Computed values

At the DFT-r2SCAN level, Ba1 Co2 O6 Sr1 in P-6m2 shows a magnetic moment of 0.20 μB/atom. At the GW (G0W0 from HSE06) level, Ge4 Si5 Sn1 in Imm2 (at 4 GPa) shows a calculated smallest direct gap of 0.622 eV. According to DFT-PBEsol, Ga1 In2 La3 in P-3m1 (remark: without LO-TO splitting) has a highest zone-center phonon of 145 cm-1. According to DFT-r2SCAN, Pd3 Ti1 in Pmmn (+3% biaxial strain in the (001) plane) has a lattice constant a of 4.567 Å, a lattice constant b of 5.700 Å, a lattice constant c of 4.717 Å, a density of 9.931 g/cm³, a mean distance to the nearest neighbour of 2.718 Å and a shortest distance from Pd to its first shell of neighbours of 2.707 Å. At the DFT-r2SCAN level, Ge7 S1 Se5 Te1 in R3m shows a lattice constant a of 3.937 Å, a lattice constant c of 74.72 Å, a density of 5.278 g/cm³ and a mean distance to the nearest neighbour of 2.638 Å. According to DFT (LDA), Co1 Ge2 Zr1 in P4/nmm has a density of states within about 0.2 eV of the Fermi level of 0.541 states/eV per atom. At the DFT-PBEsol level, LaYO3 in Imma shows an electron effective mass of 0.71 m_e. According to DFT-r2SCAN, F6 Rb3 Sb1 in R3 (remark: doubtful) has a hole mass (harmonic mean over directions) of 7.009 m_e.